Computed values

| compound | space group | functional | result |
|---|---|---|---|
| AlIn3Mg4Ba2 | P-4m2, no. 115 | r2SCAN | interband ε2 (0.5 eV) 51; interband ε2 (0.75 eV) 30; interband ε2 (1 eV) 26; interband ε2 (1.25 eV) 14; interband ε2 (1.5 eV) 9.8; interband ε2 (2 eV) 14 |
| ZnRh4Nb3 | Pmma, no. 51 | r2SCAN | interband ε2 (0.5 eV) 120; interband ε2 (0.75 eV) 83; interband ε2 (1 eV) 60; interband ε2 (1.25 eV) 49; interband ε2 (1.5 eV) 35; interband ε2 (2 eV) 31 |
| BiCoLa3 | Pm-3m, no. 221 | r2SCAN+rVV10 | interband ε2 (0.5 eV) 72; interband ε2 (0.75 eV) 42; interband ε2 (1 eV) 32; interband ε2 (1.25 eV) 21; interband ε2 (1.5 eV) 17; interband ε2 (2 eV) 13 |
| AlAg2Sc2 | Cmmm, no. 65 | r2SCAN | interband ε2 (3 eV) 8.5; interband ε2 (5 eV) 8.8 |
| IrNb2Ti | Ama2, no. 40 | r2SCAN | interband ε2 (0.5 eV) 83; interband ε2 (0.75 eV) 61; interband ε2 (1 eV) 53; interband ε2 (1.25 eV) 51; interband ε2 (1.5 eV) 45; interband ε2 (2 eV) 36 |
| Hf6IrSb2 | P-62m | r2SCAN | interband ε2 (3 eV) 14; interband ε2 (5 eV) 11 |
| ordered Ta1.5Nb1.5Rh | R32, no. 155 | r2SCAN | interband ε2 (3 eV) 20; interband ε2 (5 eV) 12 |
| Zn2Pt2Zr | P2_1/m, no. 11 | r2SCAN | interband ε2 (3 eV) 15; interband ε2 (5 eV) 12 |
| Fe3MnZr2 | P6_3/mmc, no. 194 | r2SCAN | interband ε2 (3 eV) 16; interband ε2 (5 eV) 11 |
| Ca3LaGa2 | Pmc21 | r2SCAN | interband ε2 (3 eV) 8.0; interband ε2 (5 eV) 3.7 |
| AlPt6Ba2Si | R-3m, no. 166 | r2SCAN | interband ε2 (0.5 eV) 57; interband ε2 (0.75 eV) 39; interband ε2 (1 eV) 22; interband ε2 (1.25 eV) 17; interband ε2 (1.5 eV) 18; interband ε2 (2 eV) 17 |
| Al2PdRhTi2 | P-6m2, no. 187 | r2SCAN | interband ε2 (3 eV) 10; interband ε2 (5 eV) 7.5 |
| Ca2MgCu2 | C2/c | r2SCAN | interband ε2 (3 eV) 3.7; interband ε2 (5 eV) 2.3 |
| Sn4Al2Y3 | C2/m, no. 12 | r2SCAN | interband ε2 (0.5 eV) 43; interband ε2 (0.75 eV) 30; interband ε2 (1 eV) 24; interband ε2 (1.25 eV) 25; interband ε2 (1.5 eV) 25; interband ε2 (2 eV) 24 |
| Co3MgP2 | C2/m, no. 12 | r2SCAN | interband ε2 (0.5 eV) 45; interband ε2 (0.75 eV) 45; interband ε2 (1 eV) 32; interband ε2 (1.25 eV) 29; interband ε2 (1.5 eV) 28; interband ε2 (2 eV) 19 |
| Ga2Rh3Mg2 | C2/m, no. 12 | r2SCAN | interband ε2 (0.5 eV) 44; interband ε2 (0.75 eV) 34; interband ε2 (1 eV) 30; interband ε2 (1.25 eV) 24; interband ε2 (1.5 eV) 20; interband ε2 (2 eV) 17 |
| Sn3Y4 | I-43d, no. 220 | r2SCAN | interband ε2 (0.5 eV) 18; interband ε2 (0.75 eV) 24; interband ε2 (1 eV) 37; interband ε2 (1.25 eV) 31; interband ε2 (1.5 eV) 19; interband ε2 (2 eV) 17 |
| LaSc2Ga3 | P4/mmm | r2SCAN | interband ε2 (3 eV) 15; interband ε2 (5 eV) 7.1 |
| InPd6Sc | P4/mmm, no. 123 | r2SCAN | interband ε2 (0.5 eV) 55; interband ε2 (0.75 eV) 36; interband ε2 (1 eV) 27; interband ε2 (1.25 eV) 27; interband ε2 (1.5 eV) 21; interband ε2 (2 eV) 29 |
| BaSrAl2Si2 | P-3m1 | r2SCAN | interband ε2 (0.5 eV) 7.1; interband ε2 (0.75 eV) 7.9; interband ε2 (1 eV) 11; interband ε2 (1.25 eV) 7.6; interband ε2 (1.5 eV) 5.4; interband ε2 (2 eV) 7.3 |
| Ir4ZrSc3 | R-3m, no. 166 | r2SCAN | interband ε2 (3 eV) 8.4; interband ε2 (5 eV) 17 |
| PdRhLa2P2O2 | P-4m2, no. 115 | r2SCAN | interband ε2 (0.5 eV) 12; interband ε2 (0.75 eV) 9.3; interband ε2 (1 eV) 4.3; interband ε2 (1.25 eV) 1.9; interband ε2 (1.5 eV) 1.0; interband ε2 (2 eV) 4.5 |
| ordered Hf0.25Zr0.75Fe | P4/mmm, no. 123 | r2SCAN | interband ε2 (3 eV) 21; interband ε2 (5 eV) 13 |
| AuTlFr2Cl6 | Fm-3m, no. 225 | r2SCAN+rVV10 | interband ε2 (3 eV) 0.33; interband ε2 (5 eV) 1.1 |
| Rh2AgSn4 | R-3m | r2SCAN | interband ε2 (3 eV) 13; interband ε2 (5 eV) 6.6 |
| AlZrRu2 | P4/mmm, no. 123 | r2SCAN | interband ε2 (0.5 eV) 30; interband ε2 (0.75 eV) 16; interband ε2 (1 eV) 11; interband ε2 (1.25 eV) 8.3; interband ε2 (1.5 eV) 9.6; interband ε2 (2 eV) 16 |
| Zr2Mg7 | P-31m, no. 162 | r2SCAN | interband ε2 (3 eV) 9.8; interband ε2 (5 eV) 3.1 |
| Zn13Li | Fm-3c, no. 226 | r2SCAN | interband ε2 (0.5 eV) 15; interband ε2 (0.75 eV) 55; interband ε2 (1 eV) 58; interband ε2 (1.25 eV) 71; interband ε2 (1.5 eV) 79; interband ε2 (2 eV) 38 |
| Zn2AgMg4Ba | R-3m, no. 166 | r2SCAN | interband ε2 (3 eV) 7.6; interband ε2 (5 eV) 1.8 |
| SnRh3B | I4/mcm, no. 140 | r2SCAN | interband ε2 (3 eV) 14; interband ε2 (5 eV) 7.6 |
| Mg5Ga3 | Cmmm | r2SCAN | interband ε2 (3 eV) 9.1; interband ε2 (5 eV) 1.5 |
| Zn8Cu6Si | R-3, no. 148 | r2SCAN | interband ε2 (0.5 eV) 140; interband ε2 (0.75 eV) 46; interband ε2 (1 eV) 27; interband ε2 (1.25 eV) 24; interband ε2 (1.5 eV) 21; interband ε2 (2 eV) 17 |